Simulation summary

When MoSeTe (P63mc, #186) is calculated with DFT (LDA), the total-energy difference E − E(ordered P-6m2) is -7.115 meV per atom.
When WSSe (P-3m1, #164) is calculated with SevenNet-l3i5+D3(BJ) (machine-learned potential), the total-energy difference E − E(ordered P-6m2) is 11.62 meV per atom.